First-principles data

Ba6Fe2O9 (Cmmm); r²SCAN+U; maximum local magnetic moment 3.73 μB; μ$_{0M}$ 0.00 T; magnetic energy difference ΔE = E$_{other}$ − E$_{FM}$ (lowest-energy other order) -209 meV per magnetic atom
Mn2CrI6 (Pnnm); r²SCAN+U+rVV10; maximum local magnetic moment 4.58 μB; μ$_{0M}$ 0.00 T; magnetic energy difference ΔE = E$_{other}$ − E$_{FM}$ (lowest-energy other order) -12.6 meV per magnetic atom
Tl$_7$Fe$_2$F$_{11}$ (Pm, #6); DFT-PBEsol; maximum local magnetic moment 3.33 μB; μ$_{0M}$ 0.00 T; magnetic energy difference ΔE = E$_{other}$ − E$_{FM}$ (lowest-energy other order) -76 meV per magnetic atom
Co$_2$NiPd (I$\bar{4}$, #82); DFT-r2SCAN; maximum local magnetic moment 2.08 μB; μ$_{0M}$ 1.20 T; abs((N_↑ − N_↓)/(N_↑ + N_↓)) at E$_F$ 72 %; magnetic energy difference ΔE = E$_{other}$ − E$_{FM}$ (lowest-energy other order) 90 meV per magnetic atom